Computed values

hexagonal Zr5Ge3P in #193 / r²SCAN / 450 nm reflectance 46 % / 550 nm reflectance 53 % / 633 nm reflectance 51 % / 650 nm reflectance 50 %
tetragonal LaCu2Si2 in #139 / r²SCAN / 450 nm reflectance 47 % / 550 nm reflectance 47 % / 633 nm reflectance 49 % / 650 nm reflectance 49 %
tetragonal TiNb3 in #123 / r²SCAN / 450 nm reflectance 52 % / 550 nm reflectance 49 % / 633 nm reflectance 58 % / 650 nm reflectance 61 %
monoclinic Ba2Ag2Zn in #12 / r²SCAN / 450 nm reflectance 58 % / 550 nm reflectance 64 % / 633 nm reflectance 66 % / 650 nm reflectance 66 %
tetragonal Y2IrIn in #123 / r²SCAN / 450 nm reflectance 46 % / 550 nm reflectance 46 % / 633 nm reflectance 51 % / 650 nm reflectance 52 %
rhombohedral HgMnF2 in #166 / r2SCAN+U+rVV10 / 450 nm reflectance 33 % / 550 nm reflectance 34 % / 633 nm reflectance 35 % / 650 nm reflectance 35 %
tetragonal Y5Cu2Sb in #140 / r²SCAN / 450 nm reflectance 35 % / 550 nm reflectance 46 % / 633 nm reflectance 54 % / 650 nm reflectance 55 %
tetragonal Sc3CoNi2 in #123 / r²SCAN / 450 nm reflectance 41 % / 550 nm reflectance 38 % / 633 nm reflectance 40 % / 650 nm reflectance 41 %
orthorhombic Ca5YIn6 in #71 / r²SCAN / 450 nm reflectance 63 % / 550 nm reflectance 59 % / 633 nm reflectance 61 % / 650 nm reflectance 60 %
tetragonal RhPt3Cu2 in #123 / r²SCAN / 450 nm reflectance 64 % / 550 nm reflectance 67 % / 633 nm reflectance 71 % / 650 nm reflectance 71 %
hexagonal Y2Ru3Si in #194 / r²SCAN / 450 nm reflectance 57 % / 550 nm reflectance 59 % / 633 nm reflectance 58 % / 650 nm reflectance 59 %
tetragonal MnIrPtAl in #119 / r²SCAN / 450 nm reflectance 60 % / 550 nm reflectance 58 % / 633 nm reflectance 56 % / 650 nm reflectance 54 %